Simulation summary

orthorhombic CMo2 (#60), Nb dissolved, chemical-potential range limited by precipitation of the pure elements or by vacancies forming spontaneously, without other compounds as competing phases / RPBE on r2SCAN geometries (remark: the same calculation in r2SCAN missed its lab check) / equilibrium activation energy of diffusion by Mo vacancies, from its most stable site (Mo-rich): 5.01 eV / equilibrium activation energy of diffusion by Mo vacancies, from its most stable site (C-rich): 4.74 eV